Task: estimate the r²SCAN+rVV10 result for the band of the antisymmetric deformation of CH3 bonded to O (6 modes per cell) at the reacting site after the step O-H* + Si(nPr)(OMe)3 → O-Si(OMe)3* + C3H8 on alpha-cristobalite SiO$_{2}$ (101) surface carrying 4.9 × 10¹⁴ single silanols/cm² (1.6 nm² surface cell) (remark: such values missed their lab check in r2SCAN+rVV10; the product may have lower forms).
Answer: intensity-weighted harmonic frequency ΣI_iω_i/ΣI_i 1488 1/cm and harmonic frequency with H replaced by D 1072 1/cm